Simulation summary

1. ZrSSe, sheet: DFT-PBE (remark: doubtful) CBM depth below vacuum 5.21 eV
2. AgP2BiSe6, sheet, -3% biaxial strain in its plane: revPBE+D3(BJ) (remark: doubtful) CBM depth below vacuum 3.99 eV
3. PtS2, sheet: DFT-r2SCAN CBM depth below vacuum 4.60 eV
4. W2MoSe6, sheet, on the lattice of W2MoS6: DFT-PBEsol CBM depth below vacuum 3.68 eV
5. PbCl₂, sheet: DFT-HSE06 CBM depth below vacuum 3.88 eV
6. Sb2S3, sheet: PW91 CBM depth below vacuum 4.79 eV
7. WMoS3Se, sheet: DFT-PBEsol (remark: doubtful) CBM depth below vacuum 4.31 eV
8. PtSe₂, sheet: PW91 CBM depth below vacuum 4.37 eV
9. CdBr₂, sheet: rSCAN CBM depth below vacuum 3.76 eV
10. In₆Se₅S, sheet, under an in-plane biaxial strain of +1.2%: DFT-PBEsol CBM depth below vacuum 4.55 eV
11. InSe, sheet, -0.75% biaxial strain in its plane: HSE06@PBE CBM depth below vacuum 3.92 eV
12. InSbSe₂Te, sheet, at the lattice parameters of BiSbSe₂Te: DFT-HSE06 (remark: doubtful) CBM depth below vacuum 4.92 eV
13. GeSe, sheet: DFT-PBEsol CBM depth below vacuum 3.50 eV
14. WMoO6, sheet, +1.6% biaxial strain in its plane: TPSS (remark: doubtful) CBM depth below vacuum 8.68 eV
15. Ge₂SbScSe₅, sheet, under an in-plane biaxial strain of -2%: DFT-PBEsol (remark: doubtful) CBM depth below vacuum 3.97 eV
16. Sn₂TiS₆, sheet, under an in-plane biaxial strain of +1.5%: HSE03 CBM depth below vacuum 5.68 eV
17. GeBiSbTe₄, sheet, under an in-plane biaxial strain of +3%: DFT-PBE (remark: doubtful) CBM depth below vacuum 4.64 eV
18. ZrHf₃Se₈, sheet: HSE03 CBM depth below vacuum 4.94 eV
19. Ga₂In₄Se₅S, sheet, under an in-plane biaxial strain of +1.5%: PBE+D3 (remark: doubtful) CBM depth below vacuum 4.19 eV
20. InSbSeTe2, sheet: HSEsol (remark: doubtful) CBM depth below vacuum 4.81 eV
21. Bi₂Br₂ClI₃, sheet: MS2 (remark: doubtful) CBM depth below vacuum 4.04 eV
22. InI, sheet: DFT-PBEsol CBM depth below vacuum 2.81 eV
23. Zn₂PCl, sheet, at the lattice parameters of Zn₂PBr: DFT-PBE (remark: doubtful) CBM depth below vacuum 3.71 eV
24. InGaS2, sheet: DFT (LDA) (remark: doubtful) CBM depth below vacuum 4.40 eV
25. HfS₂, sheet: DFT-PBE CBM depth below vacuum 5.06 eV
26. Bi₂Te₂Se, sheet, under an in-plane biaxial strain of +1%: MS2 (remark: doubtful) CBM depth below vacuum 5.08 eV
27. PbSb₂Te₄, sheet: DFT-PBEsol CBM depth below vacuum 4.36 eV
28. Sb3GaSe4Te2, sheet, -0.5% biaxial strain in its plane: DFT-PBEsol (remark: doubtful) CBM depth below vacuum 4.67 eV
29. ScSbSeTe₂, sheet, under an in-plane biaxial strain of +2%: DFT-r2SCAN (remark: doubtful) CBM depth below vacuum 4.33 eV
30. SnNBr, sheet: DFT-PBE CBM depth below vacuum 5.02 eV
31. MoS₂, sheet: WC CBM depth below vacuum 4.20 eV
32. Mo₂SSe₃, sheet, under an in-plane biaxial strain of +0.75%: HSE06@PBE (remark: doubtful) CBM depth below vacuum 3.34 eV